First-principles data

Q: What does DD-r²SCAN give for a chlorine interstitial in Si (at the energy minimum of the migration path) (remark: the same calculation in r2SCAN missed its lab check)?
A: The lowest principal value of the force dipole tensor at defect charge q = +1, Fermi level at the top of the valence band (positive when it dilates the crystal) is 5.1 eV, the intermediate principal value of the elastic dipole tensor (positive = expansive) for charge state +1, Fermi level at the VBM is 6.4 eV and the highest elastic dipole principal value for the defect with charge +1, Fermi level at the top of the valence band (expansion positive) is 27.2 eV.

Q: What does r²SCAN+rVV10 give for the reaction Mo(CO)6 → Mo(CO)5* + CO* at a full inhibitor layer of 1-hexyne (bound by BuCCH → C6H9* + ½ H2; 5.4 per nm²), less one molecule per cell, on bare W(110) (1.48 nm² cell) (remark: not checked against measurements; a structure isn't fully relaxed; other bonds change too; the top may be a constrained point on the way into the layer; the true top may be higher)?
A: The energy of the transition state with respect to the separated reactants is 1.39 eV and the ΔE_TS, inhibited minus uninhibited surface, each at its best site is 6.99 eV.

Q: What does HSE06 give for substitutional phosphorus on the boron site in cubic BAs [No. 216]?
A: The q_max (stable charge states) is 2 e and the lowest charge state that is stable is 0.00 e.

Task: estimate the CCSD(T)//ωB97X-D3(BJ) result for the dissociation of SnF3Cl into SnF3 and Cl in the gas phase (remark: not checked against measurements).
Answer: bond dissociation energy at 0 K 3.63 eV